Calculated properties

[vdW-DF-cx] ZrWS₄, 2D sheet, cell parameters taken from WMoS₄: density of states within about 0.2 eV of the Fermi energy = 0.461 states/eV per atom
[WC] hexagonal PtTe in P6₃/mmc, No. 194, at p = 1 GPa: density of states within about 0.2 eV of the Fermi energy = 0.534 states/eV per atom, ⟨v_F⟩ = 6.889 10⁵ m/s
[DFT (PBE)] orthorhombic Al₃TaTi₂ in Pmmm, No. 47, +1% biaxial strain parallel to (100): density of states within about 0.2 eV of the Fermi energy = 0.644 states/eV per atom, E_strain = 3.063 meV/atom, mean biaxial stress (tension positive) = 2.675 GPa
[MS2] monoclinic In₄Au in C2/m, No. 12, +1% biaxial strain parallel to (100): density of states within about 0.2 eV of the Fermi energy = 0.395 states/eV per atom